First-principles data

| Crystal | Space group | Functional | Result |
|---|---|---|---|
| KLiZnO2 | C2/m | r²SCAN | average K Bader charge 0.81 e; average Li Bader charge 0.88 e; average Zn Bader charge 1.16 e; average O Bader charge -1.43 e |
| PdCuAu2 | P4/mmm | r²SCAN | average Pd Bader charge -0.03 e; average Cu Bader charge 0.41 e; average Au Bader charge -0.19 e |
| AuNp(PO4)2 | P-1 | r2SCAN+U | average Au Bader charge 0.58 e; average Np Bader charge 2.92 e; average P Bader charge 3.89 e; average O Bader charge -1.41 e |
| corundum-type Mg4Ta2O9 | - | r²SCAN | average Mg Bader charge 1.76 e; average Ta Bader charge 2.98 e; average O Bader charge -1.45 e |
| HfZr3N2 | P-3m1 | r²SCAN | average Hf Bader charge 0.48 e; average Zr Bader charge 1.16 e; average N Bader charge -1.95 e |
| PtAg8Au2 | Immm | r²SCAN | average Pt Bader charge -0.50 e; average Ag Bader charge 0.15 e; average Au Bader charge -0.35 e |
| CaTi4Se8 | R-3m | r²SCAN | average Ca Bader charge 1.51 e; average Ti Bader charge 1.68 e; average Se Bader charge -1.03 e |
| Ruddlesden–Popper NaNdTiO4 | P4/nmm | r²SCAN | average Na Bader charge 0.89 e; average Nd Bader charge 2.18 e; average Ti Bader charge 2.27 e; average O Bader charge -1.34 e |